DFT results

## Si(111) with one Cl on each top Si atom, etch step (*Si)SiCl3 → *SiCl + SiCl2(g) (SiCl2 leaving; once the site has reacted with 2 HCl), lateral cell area of 1.15 nm²
transition-state theory on HSE06-D3(BJ)//r2SCAN+rVV10 results
remark: r2SCAN+rVV10 missed its lab check on barriers; includes the strain of a crowded layer
log10 of the rate constant of crossing the barrier in s⁻¹ (25 °C): 6.1
log10 of the rate constant of crossing the barrier in s⁻¹ (250 °C): 9.3
log10 of the rate constant of crossing the barrier in s⁻¹ (600 °C): 11.0

## a-SiO2 slab carrying 1.4 free OH per nm² of surface, etch step (*O)2SiF2 + HF(g) + HF(g) → (*O)SiF3 + *OH + HF(g) (HF breaking the Si-O back bond, with a second HF as the proton's relay; once the site has reacted with 1 HF), at the silicon atom that originally has 1.58 and 1.58 Å Si-F bonds and 1.59 and 1.60 Å Si-O bonds, losing the 1.60 Å bond, 1.45 nm² per cell
transition-state theory on HSE06-D3(BJ)//r2SCAN+rVV10 with a ωB97M-V cluster correction results
remark: r2SCAN+rVV10 missed its lab check on barriers; a lower adsorbed state, with the proton already passed, may exist; one patch of a glass that a learned potential made; one site of one small amorphous model; the surface is metastable, as it has a lower form
log10 of the rate constant of crossing the barrier in s⁻¹ (from the adsorbed state, 25 °C): 0.9
log10 of the rate constant of crossing the barrier in s⁻¹ (from the adsorbed state, 250 °C): 5.4
log10 of the rate constant of crossing the barrier in s⁻¹ (from the adsorbed state, 600 °C): 7.8

## Si(001)-2x1:H, reaction SnH4(g) + H* → SnH3* + H2(g) (exchange with a surface group; the two bonds swap partners) at a surface Ge atom next to Ge, 2.36 nm² slab cell
transition-state theory on ωB97M-V//r2SCAN+rVV10 results
remark: not checked against measurements
log10 of the rate constant of crossing the barrier in s⁻¹ (from the adsorbed state, 800 °C): 2.0